First-principles data

1. TlAg2AsCl6 [R3]: r2SCAN+rVV10 field gradient Vzz (Tl) 2.05 ×10²¹ V/m², field gradient's asymmetry (Tl) 0.00, field gradient Vzz (As) -1.53 ×10²¹ V/m², field gradient's asymmetry (As) 0.00, quadrupole coupling size (As) 11.5 MHz, highest NQR line (As) 5.75 MHz